Simulation summary

crystal & space group & theory & Mn-projected spin moment magnitude from a calculation with spin-orbit coupling [μB] & net spin moment with SOC [μB per formula unit] \\
\hline
Y₂MnPt₉ & P4/mmm, tetragonal & r2SCAN & 4.14 & 4.71 \\